- α-cristobalite SiO2(101) with 4.9 single silanols per nm², reaction O-AlMe2* + N2O → O-AlMe(OMe)* + N2 (oxidant's insertion; following O-H* + AlMe3 → O-AlMe2* + CH4; the grafted Al is bonded to one O and one OH of the surface), 1.63 nm² cell: r²SCAN+rVV10 Al-O distance at the transition state (a bond that the reaction forms) 1.91 Å, C-O distance at the transition state (a bond that the reaction forms) 2.24 Å, Al-C distance at the transition state (a bond that the reaction breaks) 2.11 Å, O-N distance at the transition state (a bond that the reaction breaks) 1.50 Å, lower bound on the transition state's imaginary frequency 754 cm-1